First-principles data

With HSE06 ΔSCF on r2SCAN+rVV10 geometries, we obtain for a surface Zn atom (bonded to 3 O, and to O of the adsorbate; 1.2 Å below the adsorbate-free surface's top heavy atom) beside reacted H2O2 (split into HO2 (on Zn) and H (on O)) on hydroxylated (0001) slab of wurtzite ZnO (bridging OH: 5.6 nm⁻²) (coverage 0.92 × 10¹⁴ cm⁻²) (remark: the slab has an unscreened polarization field; the slab's own field lowers the top's lines by roughly 0.2 eV against the substrate's; its calibration, in a metal, may not carry over; other products may be lower) a Zn 2p3/2 BE (vs. E_vac of the adsorbate-free surface, one-point calibration to experiment) of 1024.23 eV.